Simulation summary

rev-vdW-DF2 predicts that Ru(CH2CHCH2)2(cod) adsorbed on Ru(0001) precovered with 7.5 O per nm² (1.59 nm² cell, cod: 1,5-cyclooctadiene) (remark: this method missed its lab check on clean surfaces; it may split as it lands) has a shift in adsorption energy vs. the clean surface (positive if weaker) of -0.03 eV. optB88-vdW//rev-vdW-DF2 predicts that CH3OH adsorbed on the Mo(321) surface with 1.8 preadsorbed acetylacetonate ligands per nm² (1.67 nm² cell, acac: acetylacetonate) (remark: the same calculation in rev-vdW-DF2 missed its lab check on clean surfaces; the layer has a lower arrangement that the search missed; the clean surface's cell may differ in width) has a shift in adsorption energy vs. the clean surface (positive if weaker) of -0.07 eV. optB88-vdW//rev-vdW-DF2 predicts that H2O adsorbed on Rh(111) precovered with hexafluoroacetylacetonate at 1.3 per nm² (1.57 nm² cell, hfac: hexafluoroacetylacetonate) (remark: the same calculation in rev-vdW-DF2 missed its lab check on clean surfaces; the clean surface's cell may differ in width) has a shift in adsorption energy vs. the clean surface (positive if weaker) of -0.57 eV. RPBE//rev-vdW-DF2 gives Mo(CO)6 adsorbed on Si-terminated tetragonal MoSi2(112) precovered with 4.8 I per nm² (1.65 nm² cell) (remark: the same calculation in rev-vdW-DF2 missed its lab check on clean surfaces; an adsorbed state may be short-lived; it binds differently on the clean surface) a shift in adsorption energy vs. the clean surface (positive if weaker) of -0.33 eV. r2SCAN+rVV10//rev-vdW-DF2 gives atomic I adsorbed on Co/Si-terminated CoSi(100) precovered with 0.6 iPr-dad per nm² (1.56 nm² cell, iPr-dad: 1,4-diisopropyl-1,4-diazabutadiene) (remark: the same calculation in rev-vdW-DF2 missed its lab check on clean surfaces; the energy of spin polarization is rev-vdW-DF2's; the slab's lower magnetic state isn't used; the clean surface's cell may differ in width) a shift in adsorption energy vs. the clean surface (positive if weaker) of -0.18 eV. rev-vdW-DF2 gives COOH adsorbed on the (111) face of iridium already covered with 1.9 cyclopentadienyl ligands per square nanometer (1.61 nm² cell) (remark: this method missed its lab check on clean surfaces; the layer has a lower arrangement that the search missed; the clean surface's cell may differ in width) a shift in adsorption energy vs. the clean surface (positive if weaker) of 0.00 eV.